RPBE ΔSCF on r²SCAN+rVV10 geometries run on bare Rh(111), surface Rh atom (bonded to 9 Rh, and to Cl and Zr of the adsorbate; 0.1 Å above the adsorbate-free surface's top heavy atom; one of 3 alike) beside intact adsorbed ZrCl4, coverage 1.01 per nm² (remark: its lab check passed, but had no case like this) finished: binding energy of the Rh 3d5/2 photoemission line (zero at the Fermi level, calibrated using one measured line) = 306.91 eV, binding energy offset of the rhodium 3d5/2 photoemission peak from the substrate's own peak = -0.31 eV